ordered Sn0.25Ge0.75 (space group R3m, No. 160) by r²SCAN+D3(BJ) → atomic volume 25.6 Å³/atom